HSE06 with spin-orbit coupling where it matters, averaged at 300 K, over all directions predicts that In2SnTe (I-42d, #122) has a HSE06 mean hole effective mass mh* of 0.49 m₀.
HSE06 hybrid DFT gives NaZr2N3O12 (R-3c) (no spin) a calculated direct band gap of 4.92 eV and a density ρ of 3.35 g/cm³.
r2SCAN, against HSE06's band edges gives Ti-site Cr (CrTi) in Sc2Ti2O7 (C2/m, #12) a donor CTL below the CB minimum of 3.23 eV, an acceptor ionisation energy (EA − EV) of 3.85 eV and an energy separation between the deepest defect level and the nearest band edge of 2.21 eV.
r2SCAN meta-GGA predicts that Sc4Ir3Zn (213) (I4/mmm, #139) has a surface energy of 1.8 J/m2.